According to r²SCAN+rVV10, Fm-3m Au(100) on 4H SiC(10-10) has a shortest interatomic distance across the interface of 2.13 Å and a dipole potential step across the interface of 0.0136 eV.
According to r²SCAN+rVV10, B2 PrMg (100)/cubic BaS (100) has a shortest interatomic distance across the interface of 2.90 Å and a dipole potential step across the interface of 0.595 eV.